HSE06+D3(BJ) gives an O vacancy with 2 N in place of 2 O beside it near the interface of amorphous HfO2 on monolayer MoS2 (1.1 angstroms inside the HfO2 (amorphous) from interface 1) (remark: one site in one model; involves a charge at which two N have bonded as N2 or its anion) a net spin magnetic moment in charge state +4 of 0.00 μ_B.

HSE06 predicts that N on O's site near the interface of SiO2 on the polar faces of Al0.25Ga0.75N (5.5 Å into the amorphous SiO2 from interface 2, the N face, (000-1), of Al0.25Ga0.75N against SiO2, at a site bonded to 2 Si) (remark: one site in one model; its depth differs with its charge) has a net spin magnetic moment in charge state -1 of 0.00 μ_B, a shortest bond length of the N atom, to Si, charge state -1 of 1.686 angstrom and an atomic charge of N in the intrinsic atomic orbital basis, charge state -1 of -1.15 e.

HSE06 gives interstitial H near the interface of SiO2 on Si0.75Ge0.25(001) strained to Si (0.9 Å into the amorphous SiO2 from interface 2, bonded to 1 O at charge +1, bonded to 1 Si at charge -1) (remark: one site in one model; its rebonding leaves an atom further out short of a bond) a net spin magnetic moment in charge state 0 of 1 μ_B, a shortest bond length of the H atom, to Si, charge state 0 of 1.476 angstrom, an atomic charge of H in the intrinsic atomic orbital basis, charge state 0 of -0.19 e and a Hirshfeld spin on the main spin-bearing atom, Si, q = 0 of 0.46 μ_B.

HSE06 predicts that a V_N–F pair near the Al2O3/GaN(0001) heterointerface (distance from interface 2 0.9 Å, within GaN, (000-1) N-face in contact with Al2O3) (remark: one site in one model) has a net spin magnetic moment in charge state +2 of 0.00 μ_B, a shortest bond length of the F atom, to Ga, charge state +2 of 2.106 angstrom and an atomic charge of F in the intrinsic atomic orbital basis, charge state +2 of -0.44 e.